compound, space group, case, theory, remark, result
TiNbMo2, Imm2, "(010) surface, 6.6 Å film", PBE, doubtful: it includes the strain energy of another functional's geometry, E_surf 2.46 J m⁻²
Mg2Cd2HgTeSe4, C2, -, PET-OMAD-S (machine-learned potential), -, V/N 28.7 Å³ per atom